glassy InGaZnO₄, Zn atom (bonded to 5 O; 2.80 Å from the defect) at interstitial H (charge +1; as a hydroxyl; nearest metals Ga at 2.4 Å, Zn at 2.5 Å, Zn at 2.7 Å, Zn at 2.8 Å and Ga at 2.9 Å) by LAK on r²SCAN geometries (remark: such values missed their lab check; a learned potential made the glass; includes a lasting rearrangement of the glass) -> electric quadrupole interaction constant C_Q(⁶⁷Zn) -32.5 MHz
amorphous oxide with a metal composition of In:Ga:Zn = 2:1:1, Zn atom (with a share of the trapped electrons; neighbours O at 1.92, 2.00 and 2.18 Å; nearest metal Ga at 2.34 Å; 4.05 Å from the defect) at interstitial H (charge -1; as a hydroxyl; nearest metals Ga at 2.4 Å, In at 2.7 Å, In at 2.7 Å, In at 2.8 Å and In at 2.8 Å) by LAK on r²SCAN geometries (remark: such values missed their lab check; a learned potential made the glass; metals trap two of the electrons, and in HSE06 such forms are almost never as stable as charge +1; the sign means little, as η is near 1) -> electric quadrupole interaction constant C_Q(⁶⁷Zn) -26.1 MHz, η_Q 0.96